Simulation summary

compound & symmetry & system & theory & remark & result \\
\hline
Ca4GeN4 & P21/c & +1.5% biaxial strain in the (010) plane & r²SCAN+D3(BJ)-ATM & doubtful & harmonic mean of the directional hole effective masses 1.153 m₀ \\
BaSrHfZrO6 & P2/m & - & RPBE & doubtful & harmonic mean of the directional hole effective masses 1.410 m₀ \\
AgAu3O2 & R-3m & - & AM05 & - & harmonic mean of the directional hole effective masses 0.344 m₀; Voigt–Reuss–Hill shear modulus 9.82 GPa; VRH-averaged elastic modulus E 28.40 GPa; single-crystal elastic constant C11 125.3 GPa; single-crystal elastic constant C12 74.99 GPa \\
K2HI & P4/mmm & at 1 GPa & DFT (PBEsol) & - & harmonic mean of the directional hole effective masses 0.742 m₀ \\
YLuTa2O8 & P2 & -1.2% biaxial strain in the (010) plane & r2SCAN meta-GGA & - & harmonic mean of the directional hole effective masses 2.074 m₀; ΔE vs. the undeformed cell 4.574 meV per atom; mean in-plane stress σ_∥ (positive = tensile) -4.620 GPa \\
thortveitite-type YPS & - & +1.12% shear deformation between [010] and [100] & DFT (PBE) & - & harmonic mean of the directional hole effective masses 2.681 m₀; ΔE vs. the undeformed cell 0.267 meV per atom; shearing stress (τ) 0.572 GPa \\
rock-salt AgCl & Fm-3m & - & DFT (PBE) & - & harmonic mean of the directional hole effective masses 0.739 m₀ \\
Sn2As2O7 & P21/c & - & mBJ & doubtful & harmonic mean of the directional hole effective masses 2.093 m₀ \\